Calculated properties

HSE06 hybrid DFT gives substitutional carbon on the oxygen site in HfZrO4 [Pc, No. 7] (on the O sublattice with 2 Hf and 2 Zr neighbours, average bond length 2.19 Å, total magnetization 0 μB for q = +2 and 1 μB for q = +1, in a metastable structure at q = +2) (remark: one charge is never the lowest (negative U); the host also self-traps holes; such barriers missed their lab check, and real ones can be far lower) a classical hole-capture energy barrier from the crossing of the configuration-coordinate curves, initial charge +1 of 0.47 eV and a Marcus barrier for valence-band hole capture by the +1 charge state of 0.35 eV.
ωB97M-V/SMD//B3LYP-D4 predicts that the third transition state in the aqueous cleavage of the Ti-O bond of TiF3-OSi(OH)3 (a cluster model of a silicate of Ti) by H3PO4 (3 further explicit waters, etchant at 1 mol/L, a path on which the metal first binds the new group; at this point: Ti-O breaks) has an IAO partial charge of the central Ti of 1.67 e and an IAO atomic charge on the departing O atom of -0.92 e.
PBEsol ΔSCF on r²SCAN+rVV10 geometries gives a surface Ti atom (bonded to 5 O, and to N of the adsorbate; 0.7 Å below the adsorbate-free surface's top heavy atom) beside intact adsorbed pyridine on clean (101)-oriented anatase-type TiO2 surface (adsorbed at a surface density of 0.86 × 10¹⁴ per cm²) (remark: its calibration, in a metal, may not carry over; less sure for a transition metal in a compound) a Ti 2p3/2 BE (vs. E_vac of the adsorbate-free surface, one-point calibration to experiment) of 462.97 eV.
ωB97M-V//ωB97X-D3(BJ) predicts that the initial complex formed between BBr3 and CH3SH in the gas phase before protolytic cleavage to BBr2SCH3 and HBr (singlet state) (remark: not checked against measurements) has a H − H(separated reactants) at 298 K of -48.1 kJ mol⁻¹.
r²SCAN with half a core hole gives an O atom (neighbours Zn at 1.98 Å (which has 4 O), Zn at 1.99 Å (4 O), In at 2.18 Å (6 O), In at 2.18 Å (6 O)) in amorphous In-Ga-Zn-O (In:Ga:Zn = 1:1:2) (defect-free, melt-quenched sample 8, broadened by 1 eV, energy scale aligned to the experimental peak of ZnO) (remark: not checked against measurements; a learned potential made the glass) a maximum cross-section σ_max of the 1st of 3 O K-edge absorption peaks of 0.95 Mb, an O K-edge XAS peak cross-section (peak 2 of 3) of 1.02 Mb and an O K-edge absorption cross section at the 3rd of 3 peaks of 0.95 Mb.
HSE06 hybrid DFT gives substitutional rhenium on the magnesium site in cubic MgO [Fm-3m, No. 225] (net spin moment: 1 μB for charge 0, 0 μB for charge -1) (remark: such energies were too low in their lab check) a vertical photoionisation energy for electron release from charge state -1 of 2.21 eV and a vertical PL energy, valence band hole captured by the defect at q = -1 of 4.33 eV.
LAK on r²SCAN geometries gives rutile GeO2 (P42/mnm) with Sb on 6.25% of the Ge sites (2.2×10²¹ cm⁻³) (periodic array of neutral dopants, at the undoped r2SCAN lattice, no spin-orbit coupling) (remark: the same calculation in HSE06 missed its lab check) a Fermi level relative to the valence band maximum of 4.280 eV, an optical band gap widening of 1.715 eV, an electron optical effective mass of 0.559 m_e and an intraband plasma frequency of 2.35 eV.
r2SCAN meta-GGA gives a Zn atom (bonded to 4 O; 2.83 Å from the defect) at an O vacancy (charge +2; the missing O was bonded to 2 Ga and 1 Zn; nearest metals Ga at 1.6 Å, Ga at 2.4 Å, Zn at 2.8 Å, Ga at 3.4 Å and Ga at 3.6 Å) in amorphous Ga-Zn-O with Ga:Zn = 5:1 (remark: not checked against measurements; a learned potential made the glass; without the cell's charged background, about 0.2 eV higher per unit of positive charge; with the core hole its sign may differ) a Zn 1s binding energy shift without final-state effects, relative to the Zn average in the defect-free film of 0.18 eV and a Zn 1s binding energy shift in the initial-state approximation, relative to the same atom without the defect of 0.49 eV.